Simulation summary

wurtzite GaN (P63mc), Sc on Ga's site next to interstitial N, charge +1, spin 1, about Cs symmetry, nucleus: Ga with 4 N at 1.90 to 1.93 Å, 1.93 Å from the atom with the most spin
functional: PBEsol on HSE06 geometries
⁶⁹Ga quadrupole coupling constant: 38.9 MHz
atomic spin population (Voronoi partitioning): 0.043 electrons

monoclinic gallium oxide, C–Cl complex ($\mathrm{C_{O}}$–$\mathrm{Cl_{O}}$), charge 0, spin 1/2, on the O site with 3 Ga at a mean 1.91 Å and the O site with 4 Ga at a mean 2.01 Å, about Cs symmetry, nucleus: Ga with 3 O at 1.84 to 1.88 Å and 1 C at 1.91 Å, 1.91 Å from the atom with the most spin
functional: hybrid DFT (HSE06)
remark: this charge is never the stable one
⁶⁹Ga quadrupole coupling constant: -48.5 MHz
EFG asymmetry (V$_{xx}$ − V$_{yy}$)/V$_{zz}$: 0.08
atomic spin population (Voronoi partitioning): 0.007 electrons
s-orbital spin population in the atom's PAW sphere: -0.007 electrons
integrated p spin density inside the atomic PAW sphere: -0.003 electrons
atomic d spin population ρ$_{d}$ (PAW sphere): 0.011 electrons